DFT results

The (100) surface of Cs4RuO4 (I4/m) (17.0 Å film) was studied in HISS (remark: not the ground state), where its largest spin moment on one atom equals 1.230 μB.

Within EV93, the (111) surface of Cs2MnBr6 (Fm-3m) (12.2 Å film) is found to have a largest spin moment on one atom of 3.134 μB.